Computed values

I diffusing interstitially in NiAl (nickel monoaluminide) (Pm-3m, No. 221) (at the energy minimum I displaces one Al atom and sits on its lattice site) was studied in r²SCAN+rVV10 on rescaled r²SCAN geometries (remark: not checked against measurements; the lowest interstitial has a host atom off its site, which may take a high barrier to reach; the small cell strains the interstitial, raising its energy; the small cell strains the saddle, raising its energy; reaching this path from the most stable site may cost more), where its Em (3D diffusion, without ZPE) equals 0.70 eV and its migration energy Em for three-dimensional diffusion including r2SCAN ZPE equals 0.69 eV. Within DFT (r2SCAN), O migration by the interstitial mechanism in Ti2AlN (P63/mmc) (remark: not checked against measurements) is found to have an Em (3D diffusion, without ZPE) of 5.60 eV and an activation barrier for 3D migration including zero-point vibrational energy of 5.59 eV. S diffusing interstitially in Al1 N2 Ti1 (I4_1/amd, No. 141) (at the energy minimum S displaces one N atom and sits on its lattice site) was studied in PBEsol on rescaled r²SCAN geometries (remark: not checked against measurements; the small cell strains the interstitial, raising its energy; the small cell strains the saddle, raising its energy; a lower path may have been missed), where its Em (3D diffusion, without ZPE) equals 3.50 eV and its migration energy Em for three-dimensional diffusion including r2SCAN ZPE equals 3.49 eV. H diffusing interstitially in Ta (tantalum metal) (P4_2/mnm, No. 136) was studied in r²SCAN+rVV10 on rescaled r²SCAN geometries (remark: the same calculation in r2SCAN missed its lab check on activation energies), where its Em (3D diffusion, without ZPE) equals 0.53 eV and its migration energy Em for three-dimensional diffusion including r2SCAN ZPE equals 0.53 eV. Within r²SCAN+rVV10 on rescaled r²SCAN geometries, S migration by the interstitial mechanism in Mo2C (Pbcn) (at rest S takes a site of C and pushes that atom out) (remark: not checked against measurements; the lowest interstitial has a host atom off its site, which may take a high barrier to reach; in the undisturbed crystal it would dissolve less, bind to vacancies more strongly and perhaps move faster; reaching this path from the most stable site may cost more) is found to have an Em (3D diffusion, without ZPE) of 2.56 eV and a migration energy Em for three-dimensional diffusion including r2SCAN ZPE of 2.56 eV. P migration by the interstitial mechanism in TiAl3 (I4/mmm) (on the way P takes a site of Al and pushes that atom out) was studied in PBEsol on rescaled r²SCAN geometries (remark: not checked against measurements), where its Em (3D diffusion, without ZPE) equals 1.29 eV and its migration energy Em for three-dimensional diffusion including r2SCAN ZPE equals 1.28 eV. N diffusing interstitially in Ti5Si3 (pentatitanium trisilicide) (P6_3/mcm, No. 193) was studied in PBEsol on rescaled r²SCAN geometries (remark: not checked against measurements), where its Em (3D diffusion, without ZPE) equals 4.42 eV and its migration energy Em for three-dimensional diffusion including r2SCAN ZPE equals 4.40 eV. O diffusing interstitially in MoP (molybdenum phosphide) (P-6m2, No. 187) was studied in RPBE on rescaled r²SCAN geometries (remark: not checked against measurements), where its Em (3D diffusion, without ZPE) equals 2.12 eV and its migration energy Em for three-dimensional diffusion including r2SCAN ZPE equals 2.10 eV.